Simulation summary

orthorhombic MoO3, Fe replacing Mo (Fe_Mo), 6.25% Fe doping; r2SCAN+rVV10 (remark: doubtful: the cells may differ in a second way, such as a distortion that only some of them made, so their differences needn't come from the stated change); unit cell dimension a 13.83 Å; lattice parameter b 3.687 Å; unit-cell edge length c 3.914 Å; average bond length at the dopant site (4 nearest neighbors) 1.866 Å; ΔV_atom/V_atom 0.926 %
Cu3Au-type MnPt3, Ir replacing Pt (Ir_Pt), 16.7% Ir doping; GGA-PBEsol; N(E) within ~0.4 eV of E_F 0.869 states/eV per atom; spin polarization ratio near the Fermi energy 42.36 %; net magnetic moment of the simulation cell (spin only) 7.739 Bohr magnetons; largest local magnetic moment (spin contribution) 3.598 Bohr magnetons
Y6Sb2AsTe3 (P-1, triclinic), neutral vacancy on the Te sublattice (V_Te) (site 2 of 2), supercell size: 36 atoms; r2SCAN+SOC; N(E) within ~0.4 eV of E_F 0.385 states/eV per atom
(1 0 0) Y4SiSe3 surface (I4/mmm, tetragonal), 14.3 Å thick; SG4; E_vac − E_F 2.88 eV
Pd3In (P63/mmc); rVV10; N(E) within ~0.4 eV of E_F 0.837 states/eV per atom
Mn3Ga2Al2, (100) slab, about 8 Å thick, orientation given in the ordered crystal's axes, with indium in place of the outermost aluminum; HSE06; magnetization M 1.47 μB per atom
Sc3Ir2Ga3 (P31m), La substituting for Sc, 1 in 9; OFR2; N(E) within ~0.4 eV of E_F 0.519 states/eV per atom
Y2LuAlO6 (R-3, rhombohedral), neutral vacancy on the Y sublattice (V_Y), pure-element reservoirs, 30-atom supercell; HSE06 (remark: doubtful: it includes the strain energy of another functional's geometry); energy of formation 13.86 eV
HfPtPd2 (Cmcm, orthorhombic); PET-MAD-S 1.6 (machine-learned potential); E_f -0.99 eV atom⁻¹
Na2LaRuO6 (I4/mmm, tetragonal); r²SCAN; unit cell dimension a 5.951 Å; unit-cell edge length c 8.419 Å; density ρ 4.254 g/cc; average distance from each atom to its closest neighbor 2.139 Å; avg. distance from Na to its 12 NNs 2.985 Å
CdOsF6 (R-3, rhombohedral), neutral vacancy on the F sublattice (V_F), supercell size: 32 atoms; HSE06; N(E) within ~0.4 eV of E_F 0.000 states/eV per atom; net magnetic moment of the simulation cell (spin only) 9 Bohr magnetons
Pd3Cu2Sb (P2/m, monoclinic); HSE06; theoretical band gap 0.00 eV
Ta4InC2P (P-6m2, hexagonal); WC; N(E) within ~0.4 eV of E_F 0.371 states/eV per atom
LaPdZnGe2 (I-4m2, tetragonal); HSE06; N(E) within ~0.4 eV of E_F 0.200 states/eV per atom
(10-10) BaV2CoO8 surface (P-3, trigonal), 13.4 Å thick; HSE06; largest local magnetic moment (spin contribution) 1.023 Bohr magnetons
ordered Cd0.75Zn0.25Te (Pmc2_1, orthorhombic); r²SCAN; V/N 33.5 A^3/atom
(10-10) Cr3Fe3GeAs2 surface (P-62m, hexagonal), 10.2 Å thick; GGA-PBEsol; N(E) within ~0.2 eV of E_F 0.894 states/eV per atom; spin polarization ratio near the Fermi energy 20.75 %; largest local magnetic moment (spin contribution) 2.749 Bohr magnetons
CuAu-ordered CuInS2, Ru replacing In (Ru_In), site fraction 1/8; optB86b-vdW; net magnetic moment of the simulation cell (spin only) 0.926 Bohr magnetons; largest local magnetic moment (spin contribution) 0.514 Bohr magnetons
(10-10) La3In2Ga surface (P-3m1, trigonal), 4.7 Å thick; TM; N(E) within ~0.2 eV of E_F 1.104 states/eV per atom
pyrochlore Y2Ir2O7, In replacing Ir (In_Ir), site fraction 1/8; vdW-DF3-opt1; N(E) within ~0.4 eV of E_F 0.433 states/eV per atom
(11-20) CaSnTeO6 surface (P312, trigonal), 10.6 Å thick; HISS; theoretical band gap 4.13 eV
HfZrS2Se2 (Cm), sheet, 3 layers; rev-vdW-DF2 (remark: doubtful); ionization potential (IP) 6.12 eV
(0 0 1) RbHgBr3 surface (C2/m, monoclinic), 15.3 Å thick; HSE06; surface energy per unit area 0.05 J m⁻²
cubic BAs, Pt replacing B (Pt_B), site fraction 1/27; r²SCAN; unit cell dimension a 4.819 Å; average bond length at the dopant site (4 nearest neighbors) 2.319 Å; ΔV_atom/V_atom 2.239 %